At the GGA-PBE level, a RbC8(10-10) slab (P6/mmm) (12.9-Å-thick slab) shows a specific surface energy of 2.4 J/m^2.

At the r²SCAN level, a tetragonal GeS2(110) slab (I-42d) (7.9-Å-thick slab) (remark: doubtful: it includes the strain energy of another functional's geometry) shows a specific surface energy of 0.6 J/m^2.

At the GGA-PBE level, a neutral Ge-on-N antisite (next to 3 Ge and 1 Sn) in SnGe5N8 (F-43m) (28-atom cell) shows an average outward relaxation of the first-neighbor shell around the defect of 0.250 Å and a maximum change in position of a host atom of 0.605 Å.

According to HSE, a zinc blende CdO(110) slab (10.8-Å-thick slab) has a CBM depth below vacuum of 5.1 eV.

According to mBJ, a neutral Sn vacancy (site 2 of 2) in Sn3GeO8 (Cmmm) (24-atom cell) has a total magnetization of the cell of 4 μ_B and a highest spin magnetic moment among all atomic sites of 0.623 μ_B.

According to r²SCAN, Cu3LiNa2Cl6 (P31m) (remark: doubtful: it includes the strain energy of another functional's geometry) has a formation energy per atom of -1.3 eV/atom.

According to PBE+D3(BJ), an As_{S} center (next to 3 Ta) in WTaS4 (P-6m2) (1 of 16 replaced) has a near-Fermi-level density of states (DOS, window half-width ≈ 0.4 eV) of 0.366 states/eV per atom.

As measured, SiC (P63mc) has a formation enthalpy of -66.6 kJ/mol (4H). According to PET-OMAD-S (machine-learned potential), 4H-SiC (P6_3mc) has a formation energy per atom of -0.3 eV/atom.

At the PBE0@PBE level, a GaAl2In3P3As3(010) slab (Cm) (12.3-Å-thick slab) shows a calculated lowest direct band-gap energy E_dir of 2.680 eV.

In the lab, bulk TiO2 (rutile, P42/mnm) shows a smallest direct gap of 3.2 eV. At the GGA-PBEsol level, the (100) surface of rutile (TiO2) (9.2-Å-thick slab) shows a calculated lowest direct band-gap energy E_dir of 2.397 eV.

At the DFT-LDA level, an Al_{Zn} center in ZnCd2S3 (P3m1) (1 of 4 replaced) shows a ΔE_sub of 0.3 eV.

At the PET-OMAD-S (machine-learned potential) level, SnZrSe4 (Imma) shows a cell volume per atom of 26 Å³ per atom.

At the GGA-PBE level, the (100) surface of FeNi6 (C2/m) (4.1 Å film) shows a specific surface energy of 2.2 J/m^2.

At the PET-OMat-S (machine-learned potential) level, ZnCdSSe (P3m1) shows a cell volume per atom of 25 Å³ per atom.

At the DFT-LDA level, an Al2BN3(100) slab (Cmc2_1) (13.4-Å-thick slab) shows an IP of 5.3 eV.

According to DFT-LDA, Zn3SiSe (P3m1) (remark: doubtful: it includes the strain energy of another functional's geometry) has a formation energy per atom of 0.1 eV/atom.